Calculations on an In atom (bonded to 6 O at 2.06 to 2.45 Å) in amorphous InGaZnO4 (cooled at 3 K/ps) (defect-free, quenched sample 1) with r2SCAN (remark: such values missed their lab check, which had only other elements; a learned potential made the glass; the sign means little, as η is near 1) yield a C_Q(¹¹⁵In) of 154 MHz and a quadrupole asymmetry parameter η of 0.96.